Calculated properties

Mg at the coincidence boundary between Cu (001) and TiN (001), one solute atom per 0.83 nm², matched at 13:9 surface cells, rotated by 33.7°, TiN strained by 1.5% and 1.5% by r²SCAN (remark: not checked against measurements; an idealized interface, with no sites tried inside the TiN) → min E_seg vs. substitutional solute in bulk Cu (E_seg < 0: segregation favored) -0.71 eV